amorphous Si54Mg30Al16 oxide
functional: a learned potential
density: 2.525 g/cm³
number density: 75.612 atoms/nm³
mean coordination of the cations: 4.251